Calculated properties

(101)-oriented alpha-cristobalite SiO2 with 4.9 Q3 Si-OH surface sites per nm², band of the O-H stretch of hydrogen-bonded OH bonded to Mo (one mode per cell) at the reacting site after the step O-MoOCl3* + H2O → O-MoOCl2(OH)* + HCl (earlier: MoOCl4 binds at O-H and loses Cl as HCl), computational cell 1.6 nm² in area by r²SCAN+rVV10 (remark: not checked against measurements; the product may have lower forms) -> IR intensity per cell from the dynamic dipole normal to the surface 230 km/mol